First-principles data

Q: What does PET-OMat-S+D3(BJ) (machine-learned potential) give for a monoclinic Ag₂CO₃(001) slab (d_slab = 15.0 Å)?
A: The E_surf is 0.65 J m-2.

Q: What does revTPSS give for the (100) surface of TaNbO5 [Pmn21] (9.6 Å film) (remark: doubtful: it includes the strain energy of another functional's geometry)?
A: The E_surf is 0.69 J m-2.

Q: What does RPBE give for the (001) surface of orthorhombic PtSi [Pnma] (5.9 Å film) (remark: doubtful: it includes the strain energy of another functional's geometry)?
A: The E_surf is 1.25 J m-2.

Task: estimate the DFT (PBEsol) result for a tetragonal Cu₂Ge₂La(100) slab [I4/mmm] (d_slab = 6.3 Å).
Answer: E_surf 1.50 J m-2